compound & space group & method & result \\
\hline
Mg6RhAg5 & Immm & r²SCAN & per-atom electron population of the occupied Rh(4d) states 9.0; centroid of the occupied Rh 4d PDOS (E$_F$ = 0) -1.96 eV; per-atom electron population of the occupied Ag(4d) states 9.9; centroid of the occupied Ag 4d PDOS (E$_F$ = 0) -5.39 eV \\
Ba$_8$Pt$_2$RhSn & Cmmm, #65 & r²SCAN & per-atom electron population of the occupied Sn(5s) states 1.8; centroid of the occupied Sn 5s PDOS (E$_F$ = 0) -6.61 eV; per-atom electron population of the occupied Sn(5p) states 4.0; centroid of the occupied Sn 5p PDOS (E$_F$ = 0) -1.11 eV \\
CoMn$_5$S$_8$ & F$\bar{4}$3m, #216 & r²SCAN & per-atom electron population of the occupied Co(3d) states 7.5; centroid of the occupied Co 3d PDOS (E$_F$ = 0) -2.70 eV; per-atom electron population of the occupied Mn(3d) states 5.3; centroid of the occupied Mn 3d PDOS (E$_F$ = 0) -3.29 eV; per-atom electron population of the occupied S(3p) states 4.8; centroid of the occupied S 3p PDOS (E$_F$ = 0) -3.67 eV \\
C$_{16}$H$_{16}$Cl$_2$N$_4$O$_6$ & P$\bar{1}$, #2 & r2SCAN+rVV10 & per-atom electron population of the occupied N(2p) states 3.4; barycentre of the filled part of the N 2p band referenced to the valence band edge E$_v$ -5.00 eV; per-atom electron population of the occupied Cl(3p) states 5.7; barycentre of the filled part of the Cl 3p band referenced to the valence band edge E$_v$ -0.59 eV \\
Ba$_3$Bi$_2$O$_6$ & I4/mmm, #139 & r²SCAN & per-atom electron population of the occupied O(2p) states 5.1; barycentre of the filled part of the O 2p band referenced to the valence band edge E$_v$ -3.88 eV \\
Ni$_{15}$SbTi$_4$ & P4/mmm, #123 & r²SCAN & per-atom electron population of the occupied Ti(3d) states 2.9; centroid of the occupied Ti 3d PDOS (E$_F$ = 0) -3.08 eV; per-atom electron population of the occupied Ni(3d) states 8.9; centroid of the occupied Ni 3d PDOS (E$_F$ = 0) -2.38 eV; per-atom electron population of the occupied Sb(5s) states 1.6; centroid of the occupied Sb 5s PDOS (E$_F$ = 0) -11.17 eV \\
Cr$_2$Fe$_3$MnO$_{24}$P$_6$ & P1, #1 & r2SCAN+U & per-atom electron population of the occupied P(3p) states 1.0; barycentre of the filled part of the P 3p band referenced to the valence band edge E$_v$ -5.98 eV; per-atom electron population of the occupied O(2p) states 5.1; barycentre of the filled part of the O 2p band referenced to the valence band edge E$_v$ -3.77 eV \\
AuBi$_4$Pd & I4/mcm, #140 & r2SCAN+rVV10 & per-atom electron population of the occupied Pd(4d) states 9.4; centroid of the occupied Pd 4d PDOS (E$_F$ = 0) -2.89 eV; per-atom electron population of the occupied Au(5d) states 9.7; centroid of the occupied Au 5d PDOS (E$_F$ = 0) -4.63 eV; per-atom electron population of the occupied Bi(6s) states 1.9; centroid of the occupied Bi 6s PDOS (E$_F$ = 0) -10.82 eV \\